First-principles data

1. tolbachite (CuCl2) (C2/m): PBE+D3(BJ) formation energy -0.55 eV per atom [observed: formation enthalpy -220.1 kJ/mol (298 K)]
2. BaCd2PSb (P3m1): PBE (remark: doubtful: it includes the strain energy of another functional's geometry) formation energy -0.54 eV per atom
3. H2SiMoO6 (R-3): r2SCAN formation energy -1.64 eV per atom
4. Ta2Zr3C5 (P-6m2): PBE (remark: doubtful: it includes the strain energy of another functional's geometry) formation energy -0.20 eV per atom